Computed values

substitutional Cl at the O site in a-InGaZnO with In:Ga:Zn = 10:1:1 (O site with d(O–Ga) = 1.84 Å and d(O–In) = 2.04, 2.14 Å in the defect-free cell) was studied in HISS (remark: a learned potential made the glass; not checked against measurements; one site in one model; includes a lasting rearrangement of the glass), where its Fermi level, counted upwards from the conduction band minimum, at which the ion takes two electrons and parts into a neutral O vacancy and a distant ion (charge +1) equals -0.07 eV.
Within harmonic transition-state theory on rev-vdW-DF2, the dissociation of SiH2N(C(CH3)(NCH3))(CH3)* into SiHN(C(CH3)(NCH3))(CH3)* and H* on Co/Si-terminated CoSi2(110) (remark: this method missed its lab check on barriers) is found to have a log10 of the forward rate constant in s⁻¹ at 200 °C of 12.2, a log10 of the forward rate constant in s⁻¹ at 300 °C of 12.4, a log10 of the forward rate constant in s⁻¹ at 400 °C of 12.6 and a common logarithm of the rate constant of the back reaction in s⁻¹ per site, at 300 °C and unit coverages of 12.7.
the aqueous cleavage of the Ge-Ge bond of Ge(OH)3-GeH3 (a cluster model of germanium) by water (helped by H3PO4) (3 further explicit waters, etchant at 1 mol/L, an alternative to the lowest path found, associative path) was studied in ωB97M-V/C-PCM//B3LYP-D4 (remark: this method missed its lab check; ωB97M-V's barriers for Ge and SiGe are far above those from measured etch rates), where its Gibbs free energy of activation ΔG‡ at 25 °C for the greatest climb from the reactants or any previously reached minimum equals 170.0 kJ/mol.
W-site In in amorphous Ru46W28N26 (arithmetic mean over sites) was studied in RPBE on r2SCAN geometries (remark: not checked against measurements; a learned potential made the glass; only 1 site gave a value; sites were chosen for an easy hop of the host's atom), where its energy gained on bringing a W vacancy from far away to a neighbouring site equals -0.46 eV and its vacancy-mechanism activation energy referenced to W self-diffusion, ΔEm − Eb with Eb positive for attraction equals 0.38 eV.
A Ru interstitial defect (Ru(i)) in zinc-blende cadmium telluride was studied in r2SCAN+rVV10 with HSE06 band edges (remark: a lower state may be missing; such peaks were too low in GaN), where its free-to-bound emission peak (radiative hole capture, initial q = 0) equals 0.78 eV.
a germanium dangling bond with two Si back-bonds and one Ge back-bond near the SiO2/Si0.75Ge0.25(001) interface, Si0.75Ge0.25 relaxed (0.9 Å into the Si0.75Ge0.25 from interface 1, total charge 0, reaction: Ge• + HCl → Ge-Cl + H) was studied in hybrid DFT (HSE06) (remark: one path at one site in one model; the released atom ends up bonded, not free; an end point may not be fully relaxed; more than one step, with one saddle converged; not checked against measurements), where its saddle-point energy relative to the neutral dangling bond and HCl at infinite separation equals 1.48 eV.
AlSb (space group F-43m) (in tension along [110], other stresses relaxed) was studied in DFT (r2SCAN), where its volume strain εV in tension at ε = 15% equals 6.1 %, its volume strain εV in tension at ε = 17.5% equals 6.7 %, its volume strain εV in tension at ε = 20% equals 7.2 %, its volume strain εV in tension at ε = 22.5% equals 6.9 %, its volume strain εV in tension at ε = 25% equals 5.9 % and its volume strain εV in tension at ε = 27.5% equals 4.3 %.
Within HSE06 on r2SCAN geometries, an O atom (bonded to 1 Ga and 2 Zn; 2.99 Å from the defect) at an O vacancy holding one H (charge -1; as H on metal; the missing O was bonded to 2 Ga and 1 Zn; nearest metals Ga at 1.6 Å, Zn at 1.8 Å, Ga at 3.1 Å, Zn at 3.4 Å and Ga at 3.5 Å) in amorphous Ga-Zn oxide (Ga:Zn = 2:1) (remark: such values missed their lab check; a learned potential made the glass; metals trap two of the electrons) is found to have a ¹⁷O NMR quadrupolar coupling parameter C_Q of 5.20 MHz.
The Al-vacancy pair (AlSi–VO) in zircon-type ZrSiO4 (charge +2, spin 1/2, about C1 symmetry, nucleus: Zr with 8 O at 2.10 to 2.28 Å, 2.24 Å from the atom with the most spin) was studied in DD-PBE0 on HSE06 geometries, where its ⁹¹Zr quadrupole coupling constant CQ equals 10.3 MHz and its atomic spin population (Voronoi partitioning) equals -0.011 electrons.
P migration by the interstitial mechanism in AuAl2 (space group Fm-3m) (at rest P takes a site of Au and pushes that atom out) was studied in PBEsol on rescaled r2SCAN geometries (remark: not checked against measurements; the lowest interstitial has a host atom off its site, which may take a high barrier to reach; in the undisturbed crystal it would dissolve less, bind to vacancies more strongly and perhaps move faster; reaching this path from the most stable site may cost more), where its migration barrier for 3D diffusion without ZPE correction equals 1.05 eV and its ZPE-corrected 3D migration barrier (ZPE from r2SCAN) equals 1.05 eV.
Within RPBE//r2SCAN+rVV10, the reaction GeH3SiH3(g) + H* → SiH3* + GeH4(g) (exchange with a surface group; the molecule's Si atom gives one of its own H atoms to the leaving group, and takes the surface's) at a surface Si atom on H-Si(111) surface (1.15 nm² supercell) (remark: not checked against measurements) is found to have an activation energy from the adsorbed state of 1.92 eV, a relative energy of the TS (separated reactants = 0) of 2.04 eV, a reverse activation energy relative to the adsorbed products of 1.88 eV and a maximum rise in energy from any state to a later one on the full reaction and desorption profile of 2.04 eV.
Within PBE0-D3(BJ)//ωB97X-D3(BJ), the reactant complex of the gas-phase ligand exchange ZrHF3 + BH3 → ZrH2F2 + BH2F (singlet) (remark: not checked against measurements) is found to have a relative enthalpy at 298 K (vs. separated reactants) of -216.6 kJ/mol.